LaScGa2Al2 (No. 164)
functional: r2SCAN
elastic constant (C11): 158 GPa
elastic constant (C12): 38.5 GPa
elastic constant (C13): 53.6 GPa
elastic constant (C33): 102 GPa
elastic constant (C44): 72.4 GPa
elastic constant (C14): -3.4 GPa